{"compound": "an extra Na atom in amorphous ZrSiO4", "system": "charge +1, mean over cells", "method": "RPA on r2SCAN's orbitals", "remark": "not checked against measurements; a learned potential made the glass; from 1 of 2 cells", "shift relative to r2SCAN in the migration barrier over 10 Å from the lowest site [eV]": -0.01}